DFT (PBEsol) run on Cu1 Ni1 (I4₁/amd, tetragonal) finished: formation energy per atom = 0.04 eV atom⁻¹
PBEsol+DMFT run on Mn2 O1 Se1 (Fdd2, orthorhombic) finished: largest long-lived d-shell local moment in the paramagnetic state = 4.786 Bohr magnetons, maximum short-time (τ = 0) d-shell moment = 4.808 Bohr magnetons
DFT (PBEsol) run on Sc2InAlN4 (Pm) finished: Θ_D (elastic) = 478.5 K
WC run on CaNi3ZnAl (P2/m) finished: calculated band gap = 0.00 eV